First-principles data

Within r2SCAN, monoclinic Ge3TeO9 (P2_1/c) is found to have an enthalpy of formation of -1.48 eV atom⁻¹. monoclinic Rb6BaCa4Zr3O14 (C2/m) was studied in r2SCAN, where its volume per atom equals 16.2 Å^3/atom. Within PBEsol, Cr5Si (Cmmm) is found to have a net magnetic moment μ of 0.00 μ_B/atom. tetragonal Ac5Ni6Rh4B10C5(118) surface (I4/mmm) (NM calculation) was studied in r2SCAN, where its surface formation energy equals 1.29 J/m². Interstitial Co in BeAl2SiN4 (Pna21) was studied in r2SCAN, against HSE06's band edges, where its depth of the donor charge transition level from the CBM equals 1.98 eV, its min(E_T − E_V, E_C − E_T) for the deepest defect level equals 1.98 eV and its acceptor ionization energy equals 4.40 eV. Within r2SCAN+rVV10, cubic Rh-In-Al compound Rh2InAl(221) surface (Fm-3m) is found to have a workfunction of 4.65 eV. tetragonal potassium tantalum nitride (KTaN2) (I-42d) was studied in r2SCAN, where its volume per atom equals 18.4 Å^3/atom. Within r2SCAN+rVV10, hexagonal calcium cadmium fluoride (Ca2CdF6) (P-62m) is found to have a net magnetic moment μ of 0.00 μ_B/atom. orthorhombic Cs-Li-Zn-Al compound CsLiZn12Al2 (Amm2) was studied in r2SCAN+rVV10, where its calculated VBM–CBM gap equals 0.00 eV. Within r2SCAN+rVV10, orthorhombic lanthanum iridium silicide (La2IrSi3) (C222_1) is found to have a modulus of elasticity in shear of 59 GPa and a Young's modulus of 149 GPa. rhombohedral lithium tantalum oxide (Li7TaO6) (R3) was studied in r2SCAN, where its enthalpy of formation equals -2.38 eV atom⁻¹. Ba2Ca13Pt6In3 (C2/m) was studied in PBEsol, where its volume per atom equals 28.0 Å^3/atom. Within PBEsol, tetragonal Nb-Ir compound NbIr (P4/mmm) is found to have an enthalpy of formation of -0.53 eV atom⁻¹. Within BEEF-vdW, tetragonal niobium(V) oxide (Nb2O5) (P4_2/m) is found to have a Wulff-averaged surface energy of 0.47 J/m², a fraction of the Wulff shape covered by the predominant {hkl} family of 77 %, a flatness of the Wulff construction of 1, an elongation of the equilibrium crystal shape of 2.09 and a formation energy of a 5 nm nanoparticle of -2.520 eV atom⁻¹. Within r2SCAN, a (221) slab of cubic tantalum monoxide (TaO) (Pm-3m) is found to have a surface formation energy of 2.55 J/m². Within r2SCAN+rVV10, the (11-21) surface of LaIr3B2 (P6/mmm) is found to have a surface formation energy of 2.04 J/m². Within r2SCAN+rVV10, monoclinic In23MoSe30S6 (Cm) is found to have a net magnetic moment μ of 0.00 μ_B/atom. Within r2SCAN, rhombohedral Ba5Ag2(TeO6)(PO4)2 (R-3m) is found to have an enthalpy of formation of -2.47 eV atom⁻¹. orthorhombic Ag2BeSiO4 (Pca2_1) was studied in HSE06, where its enthalpy of formation equals -1.81 eV atom⁻¹. tetragonal thorium mercury telluride (Th2HgTe) (I4/mmm) was studied in r2SCAN+rVV10, where its net magnetic moment μ equals 0.00 μ_B/atom. Within r2SCAN, the (103) surface of V4Mo3Tc (I4/mmm) is found to have a surface formation energy of 3.27 J/m². A (10-10) slab of hexagonal manganese gold selenide (MnAuSe2) (P6_3/mmc) was studied in r2SCAN, where its surface formation energy equals 0.30 J/m². Within r2SCAN, monoclinic Ag6BiO8(CO3) (Cc) is found to have an enthalpy of formation of -0.50 eV atom⁻¹. Within HSE06, rhombohedral lanthanum tin selenide (La2SnSe) (R-3m) is found to have a calculated VBM–CBM gap of 0.00 eV. Within PBEsol, monoclinic Ag2Mg2AlV3O12 (Cc) is found to have a bulk modulus K of 114 GPa. Within r2SCAN, a (120) slab of orthorhombic iridium platinum silicide (IrPt3Si2) (Pmn2_1) is found to have a workfunction of 5.15 eV. Within r2SCAN, tetragonal Fe-Co compound Fe2Co3 (I4/mmm) is found to have an enthalpy of formation of -0.18 eV atom⁻¹. Within derived from HSE06, and from the study of doping limits (r2SCAN, against HSE06's band edges), triclinic zinc aluminum tin phosphide (ZnAl3SnP5) (P1) is found to have a separation of the n-type and p-type Fermi-level pinning energies of 0.93 eV. Within r2SCAN, hexagonal hafnium tantalum molybdenum carbide (Hf3TaMo4C8) (P6_3/mmc) is found to have a volume per atom of 11.1 Å^3/atom. Within r2SCAN, Be6BCl3F12 (R3m) is found to have a net magnetic moment μ of 0.00 μ_B/atom. Within HSE06, orthorhombic RbSbS3 (Pbcm) is found to have a calculated VBM–CBM gap of 2.09 eV. triclinic radium tin oxide (RaSn2O5) (P-1) was studied in HSE06, where its calculated smallest valence-to-conduction band separation at the same k-point equals 3.67 eV, its calculated fundamental gap including spin–orbit effects equals 3.62 eV, its mass density equals 6.62 g/cm³ and its energy relative to competing phases equals 19 meV atom⁻¹.